Calculated properties

| compound | system | theory | minimum C-Mo distance [angstrom] | q_Bader(C solute) [e] | extra boundary-normal displacement of the grains compared with the clean boundary (positive = expansion) [angstrom] |
|---|---|---|---|---|---|
| C at the Σ3 (111)[1-10] symmetric tilt grain boundary in bcc Mo | interstitial, 2.91 solute atoms per nm² | r2SCAN | 2.12 | -1.52 | 0.11 |